Simulation summary

GAM run on antiperovskite Mg3NBi finished: ΔHf = -0.06 eV/atom